r2SCAN+rVV10 run on SiO2(101) (α-cristobalite, 4.9 single silanols/nm²), reaction O-SiH2(NHtBu)* + N2O → O-SiH(NHtBu)(OH)* + N2 (oxidant's insertion; following O-H* + SiH2(NHtBu)2 → O-SiH2(NHtBu)* + tBuNH2; the grafted Si is bonded to one O of the surface), 1.63 nm² cell finished: zero-point correction to the barrier height measured from the adsorbed reactants = -0.12 eV, ZPE correction to the TS energy (relative to separated reactants) = -0.09 eV, zero-point energy correction to the adsorption energy before reaction = 0.03 eV, ZPE contribution to ΔE_rxn (separated products relative to separated reactants) = 0.04 eV
r2SCAN+rVV10 run on clean (110) facet of GaAs, etch step *AsH + HCl(g) → Cl (on 1 Ga) + *AsH-H (HCl splitting its H-Cl bond; once the site has reacted with 1 HCl), 1.35 nm² cell finished: ΔZPE‡ (relative to the adsorbed state) = -0.07 eV, zero-point energy correction to the TS energy with respect to the isolated reactants = -0.05 eV, ZPE correction to the reactant adsorption energy = 0.02 eV, ZPE(product) − ZPE(separated reactants) = 0.04 eV